Within TASK, an O dangling bond (backed by two Hf) near the interface of amorphous HfO2 on monolayer MoS2 (1.5 Å into the amorphous HfO2 from interface 2) (remark: one site in one model; a metastable level in HSE06; the same calculation in HSE06 missed its lab check) is found to have a transition level above valence band of monolayer MoS2 (+1/0) of 0.10 eV and a transition level above valence band of monolayer MoS2 (0/-1) of 0.13 eV. Within r²SCAN+rVV10, an O vacancy with added H near the interface of amorphous SiO2 on monolayer MoS2 (1.8 Å into the amorphous SiO2 from interface 1) (remark: one site in one model; one charge is only metastable; includes a wider rearrangement of the stack; the same calculation in HSE06 missed its lab check) is found to have a transition level above valence band of monolayer MoS2 (0/-1) of 2.13 eV.